Computed values

At the DFT-r2SCAN level, BaSi2B2O8 (P-3, No. 147) shows a formation energy of -2.98 eV/atom.
According to DFT-r2SCAN, Zn4Be7Cu (P-3m1, No. 164) has a formation energy of 0.01 eV/atom.
According to DFT-r2SCAN, Sr2Pt (Pnma) has a formation energy of -0.68 eV/atom.
At the DFT-r2SCAN level, Li2MgHf2N4 (P63/mmc) shows a formation energy of -1.46 eV/atom.
According to DFT-r2SCAN, Pd3As4P2 (Pca2_1, No. 29) has a formation energy of -0.33 eV/atom.
At the DFT-r2SCAN level, Ti4Mg3GeO12 (R-3, No. 148) shows a formation energy of -3.04 eV/atom.
At the DFT-r2SCAN level, In2Ta2C (P-3m1, No. 164) shows a formation energy of -0.23 eV/atom.
According to r²SCAN+rVV10, CsAu (cesium auride) (Fm-3m, No. 225) has a formation energy of -0.23 eV/atom.